[harmonic transition-state theory on r2SCAN+rVV10//rev-vdW-DF2] reaction Mo((CH3)3CN)2(N(CH3)2)2* → Mo((CH3)3CN)2(CH3NCH2)(N(CH3)2)* + H* on Mo(110) precovered with 4.6 H per nm², surface cell area 1.75 nm² (remark: the same calculation in rev-vdW-DF2 missed its lab check on clean surfaces' barriers; may be too fast, as any rise to the separated fragments isn't counted): log10 of the forward rate constant in s⁻¹ at 200 °C = 10.0, log10 of the forward rate constant in s⁻¹ at 300 °C = 10.6, log10 of the forward rate constant in s⁻¹ at 400 °C = 11.0, log10(sr) at 300 °C, with sr the reactive sticking coefficient without blocking by the layer = 0.0
[r2SCAN+rVV10] zincblende GaN with 33.3% Dy cation substitution, fully relaxed, single Ga₃₂Dy₁₆N₄₈ SQS: mean qB(Ga) = 1.60 e, mean qB(Dy) = 1.87 e, mean qB(N) = -1.69 e
[rev-vdW-DF2] pseudomorphic Ta on Pt(111) (remark: the same calculation in r2SCAN+rVV10 missed its lab check on wetting): ΔE per atom for adding monolayer 1 from unstrained bulk metal (< 0 for wetting) = -0.04 eV, energy change per atom on transferring metal from its unstrained bulk to monolayer 2 = -0.06 eV, energy change per atom on transferring metal from its unstrained bulk to monolayer 3 = 0.23 eV, surface energy change Δγ at 1 ML, with the film metal referenced to its bulk = -0.10 J m-2, Eb(1 ML) = (E_slab + N E_atom − EML/slab)/N = 8.30 eV, burial energy per atom of the first monolayer, below the substrate's top layer = -1.43 eV
[r2SCAN on PBEsol geometries] Al₃Lu in Pm-3m, No. 221, randomly distributed Al vacancies, 8% of Al sites, equivalent to 5.8 per 100 total lattice sites: N(EF) = 0.32 states/(eV atom)
[rev-vdW-DF2//r2SCAN+rVV10] AlCl3 adsorbed on Si(110), with one H on each top Si atom, coverage 0.80 per nm², intact (remark: not checked against measurements; counts from the monomer, though the vapour can be largely dimers): binding energy to the surface (negative if bound) = -0.63 eV
[transition-state theory on HSE06-D3(BJ)//r2SCAN+rVV10] amorphous TiO₂ with 4.1×10¹⁴ OH/cm², reaction O-H* + Ru(acac)3 → O-Ru(acac)2* + Hacac (Ru(acac)3 = tris(acetylacetonato)ruthenium), 1.46 nm² periodic slab, gas held at 10 Pa (remark: r2SCAN+rVV10 missed its lab check on sticking probabilities; a lower, reacted state exists; one patch of a glass that a learned potential made; the saddle covers only part of the step): Arrhenius activation energy of the surface reaction starting from the adsorbed state at 250 °C = 1.29 eV, base-10 logarithm of the unimolecular rate constant from the adsorbed state in s⁻¹ at 250 °C = -0.1, log10(k_rev/s⁻¹) at 250 °C = 2.7, log10 of the reactive sticking coefficient at 250 °C = -5.3
[RPBE//rev-vdW-DF2] elementary step (CH₃)₃CNH₂* + * → CH₃C(CH₂)(CH₃)NH₂* + H* on Ru(0001): energy barrier for the surface reaction from the adsorbed initial state = 0.85 eV, ETS − E(gas-phase reactant) = 0.54 eV
[LAK on r2SCAN geometries] amorphous oxide with a metal composition of In:Ga:Zn = 1:3:6, Zn atom (bonded to 4 O; 3.31 Å from the defect) at interstitial H (charge -1; as a hydroxyl; nearest metals Zn at 2.5 Å, Ga at 2.5 Å, In at 2.6 Å, Zn at 2.6 Å and Zn at 2.9 Å) (remark: such values missed their lab check; a learned potential made the glass; metals trap two of the electrons, and in HSE06 such forms are almost never as stable as charge +1; includes a lasting rearrangement of the glass): QCC C_Q for Zn-67 = 32.8 MHz
[PBE0-D3(BJ)//ωB97X-D3(BJ)] neutral loss of NO on electron ionization of gaseous Co(CO)(NO)(PF₃) (products: Co(CO)(PF₃)⁺ + NO + 2 e⁻) (remark: not checked against measurements): 0 K thermochemical threshold energy = 8.67 eV
[ωB97M-V//ωB97X-D3(BJ)] gas-phase dissociation Ta(SiMe3)F4⁺ (rearranged) → TaF4 + SiMe3⁺ (remark: not checked against measurements): dissociation energy D_0 = 1.12 eV
[DFT (PBEsol)] TaN in Fm-3m, No. 225, chlorine atoms randomly occupying nitrogen lattice sites, 6% of N sites, equivalent to 2.9 per 100 total lattice sites (remark: the perfect host distorts too): crystal density = 15.0 g/cm³, ΔV/V0 vs. the defect-free crystal with equal site count (uncertainty ≥ 0.5 percentage points) = 3.5 %
[ωB97M-V//r2SCAN+rVV10] HF on hydroxylated wz-ZnO(10-10) (3.0 terminal OH, 3.0 bridging OH, 3.0 H₂O per nm²), adsorbed as the whole molecule, 0.75 per square nanometre (remark: not checked against measurements; at best metastable, as a reacted form is lower in r2SCAN+rVV10): binding energy to the surface (negative if bound) = -0.73 eV